Simulation summary

| compound | functional | result |
|---|---|---|
| Ni3Ge with 3% V for Ge | VASP (PBEsol), unrelaxed | γ<sub>APB</sub> (glide plane) 715 mJ/m²; APB energy on the cross-slip plane 521 mJ/m²; relative change in unit-cell parameter caused by the solute -0.114 % |
| Al<sub>3</sub>Sc with 5% Hf substituted for Sc | Our DFT code (PBE) | γ<sub>APB</sub> (glide plane) 509 mJ/m²; APB energy on the cross-slip plane 376 mJ/m²; relative change in unit-cell parameter caused by the solute -0.154 % |
| Al<sub>3</sub>Li with 3% Ru substituted for Al | PBE | γ<sub>APB</sub> (glide plane) 67 mJ/m²; APB energy on the cross-slip plane 69 mJ/m²; relative change in unit-cell parameter caused by the solute -0.723 %; energy of site exchange -0.42 eV |
| Al3Sc with 6% Hf for Sc | PBE | γ<sub>APB</sub> (glide plane) 482 mJ/m²; APB energy on the cross-slip plane 274 mJ/m²; relative change in unit-cell parameter caused by the solute -0.185 %; energy of site exchange 3.28 eV |
| Al<sub>3</sub>Sc with 1% Re substituted for Sc | PBE | γ<sub>APB</sub> (glide plane) 484 mJ/m²; APB energy on the cross-slip plane 316 mJ/m²; relative change in unit-cell parameter caused by the solute -0.217 %; energy of site exchange 0.62 eV |
| Ni3Ge with 5% V for Ge | PBE | γ<sub>APB</sub> (glide plane) 426 mJ/m²; APB energy on the cross-slip plane 343 mJ/m²; relative change in unit-cell parameter caused by the solute -0.132 %; energy of site exchange 2.06 eV |
| Rh3Ti with 6% V for Ti | VASP (PBEsol), unrelaxed | γ<sub>APB</sub> (glide plane) 473 mJ/m²; APB energy on the cross-slip plane 344 mJ/m²; relative change in unit-cell parameter caused by the solute -0.318 % |
| Al<sub>3</sub>Sc with 6% Ti substituted for Sc | VASP (PBEsol), unrelaxed | γ<sub>APB</sub> (glide plane) 655 mJ/m²; APB energy on the cross-slip plane 496 mJ/m²; relative change in unit-cell parameter caused by the solute -0.816 % |